Simulation summary

Formula	Symmetry	System	Functional	Remark	Result	expt.
chalcopyrite CuBTe2	-	temperature: 900, bands: hse06, carriers: electrons, doping: 19	strained cells' stresses (r2SCAN)	-	longitudinal modulus C_L as entered in AMSET 138 GPa	-
Pt2ThSe2S2	C2/c	-	r2SCAN+rVV10	-	mass density 9.52 g/cm3; cohesive energy of the solid 5.43 eV atom⁻¹	-
Cs2Sn2Te3	I213	-	HSE06	-	calculated bandgap energy 1.24 eV	-
Sr4Ag2HgCd3V6O24	C2/c	temperature: 300, doping: 20	r2SCAN with spin-orbit coupling	-	transport effective mass of electrons for n = 10²⁰ cm⁻³ at room temperature 5.80 m_e; power factor S²σ at optimal electron doping at room temperature for a relaxation time of 10 fs 3.7 μW/(cm K²); maximum n-type power factor along the best axis at room temperature (τ = 10 fs) 8.7 μW/(cm K²); hole conductivity effective mass m*_c (p = 10²⁰ cm⁻³, T = 300 K) 39.55 m_e; power factor S²σ at optimal hole doping at room temperature for a relaxation time of 10 fs 1.2 μW/(cm K²); p-type PF_max (best axis, 300 K, τ = 10 fs) 1.3 μW/(cm K²)	-
PtTiO4	Cmmm	(130) surface plane	r2SCAN+U	may be polar	surface energy per unit area 1.51 J/m²	-
SrLaTiN3	C2/c	-	HSEsol	-	calculated E_g^dir 2.90 eV; mass density 5.44 g/cm3; E_hull (compound itself excluded from the hull) -10 meV atom⁻¹	-
Mg3W3Si4O10S6F2	Cm	temperature: 300	r2SCAN+rVV10	-	isotopically pure average lattice thermal conductivity at room temperature (r2SCAN, BTE) 51.80 W/m-K; r2SCAN BTE 4ph share of heat-carrying phonon scattering at room temperature 6.5 %; phonon mean free path at 50% cumulative lattice thermal conductivity at room temperature (BTE, r2SCAN) 196.0 nm	-
PdH4	I4/mmm	-	r2SCAN	-	magnetic moment per atom 0.00 μ_B/atom	-
La2W2O9	I213	(211) surface plane	r2SCAN	-	surface energy per unit area 0.75 J/m²	-
Cu2MnTe2	R-3m	(0001) surface	r2SCAN+rVV10	-	valence band maximum below the vacuum level 4.66 eV	-
CaNb2O6	C2/m	-	r2SCAN+U	-	bulk modulus K 103 GPa	-
HfZr2TiPt4	Cm	-	r2SCAN	-	cell volume per atom 18.3 Å3/atom	-
KNaZnIn2O5	P3m1	-	r2SCAN	-	magnetic moment per atom 0.00 μ_B/atom	-
zinc-blende ZnS	-	temperature: 300	Boltzmann equation in the hybrid HSE06	-	κ_l,avg (HSE06, T = 300 K) 35.5 W/m-K; lattice thermal conductivity along the least conductive direction at room temperature (BTE, HSE06) 35.46 W/m-K; κ_L anisotropy (max/min) at room temperature from the HSE06 phonon BTE 1.00; average phonon linewidth-to-frequency ratio at room temperature from the Boltzmann transport equation with HSE06 1.93 %; coherence fraction κ_C/κ_L at room temperature (HSE06, BTE) 1.01 %	thermal conductivity = 26.4 W/(m K) (zincblende, 273 K, natural mineral)
NbMoTcS6	P1	-	HSE06+D3	-	E_form -1.04 eV atom⁻¹	-
rock-salt PbTe	Fm-3m	-	HSE06 with spin-orbit coupling where it matters, averaged at 300 K, over all directions	-	average hole effective mass (HSE06) 0.06 m_e	hole mass = 0.2 m_e (overall value)
PbTe2	I4/mcm	-	r2SCAN+rVV10	-	E_form -0.28 eV atom⁻¹	-
Bi3Ti3O11	Pn-3	-	r2SCAN	-	calculated bandgap energy 0.00 eV	-
K2CuVS4	Fddd	-	r2SCAN	-	magnetic moment per atom 0.00 μ_B/atom	-
scheelite-type ZrGeO4	-	temperature: 300	Boltzmann equation in r2SCAN	-	Tr(κ_L)/3 at room temperature from DFT (r2SCAN) and the Boltzmann transport equation 13.27 W/m-K; worst-direction phonon thermal conductivity k_ph at room temperature (Boltzmann transport, r2SCAN) 9.53 W/m-K; ratio of κ_L in the most conductive direction to that in the least conductive at room temperature (Boltzmann transport, r²SCAN) 1.59; ⟨Γ/ω⟩ (phonon BTE, r2SCAN, 300 K) 1.10 %; off-diagonal share of the lattice thermal conductivity at room temperature from r2SCAN Boltzmann transport 2.93 %	-
Si2O(O2)3	R-3m	-	r2SCAN	-	mass density 1.79 g/cm3; E_hull (compound itself excluded from the hull) 639 meV atom⁻¹; cohesive energy of the solid 4.63 eV atom⁻¹	-
PbPdO2	Imma	-	r2SCAN, with independent particles	-	k (film, λ = 248 nm) 2.05; film RI at 248 nm 2.55	-
CrMn4Cu2Al5Si6	P4mm	-	Meep, on r2SCAN	-	wire-grid polarizer extinction ratio at 365 nm 51.0 dB; wire-grid transmission for the passed polarisation at 365 nm 60 %	-
YBi3Te6	R-3m	temperature: 900, bands: hse06, carriers: holes, doping: 19	perturbation theory (r2SCAN)	-	electronic contribution to the dielectric constant as entered in AMSET 15.8	-
Si2As	R-3	-	HSE06+D3	-	cell volume per atom 20.1 Å3/atom	-
Mn3Fe2Ge3	P63/mcm	-	r2SCAN	-	magnetic moment per atom 1.82 μ_B/atom	-
MgCuGe	F-43m	-	PBEsol	-	cell volume per atom 16.8 Å3/atom	-
Ba2CaPbHf4O12	Pm	temperature: 300	Boltzmann equation in PET-MAD, on a structure that the potential relaxed and DFT didn't	-	average phonon broadening relative to mode frequency at room temperature from the BTE with a machine-learning force field 8.38 %	-
RbAg3Au2	P6/mmm	-	r2SCAN	-	E_hull (compound itself excluded from the hull) 46 meV atom⁻¹; N(E_F) 0.21 per eV per atom	-
Ti3N2Se	P-6m2	-	r2SCAN	-	mass density 5.90 g/cm3; cohesive energy of the solid 5.88 eV atom⁻¹; N(E_F) 0.712 per eV per atom	-
TiNb3O6	R-3	-	r2SCAN	-	mass density 5.37 g/cm3; E_hull (compound itself excluded from the hull) -53 meV atom⁻¹; cohesive energy of the solid 6.87 eV atom⁻¹	-
HfOS	C2/m	-	r2SCAN+rVV10	-	calculated E_g^dir 1.81 eV	-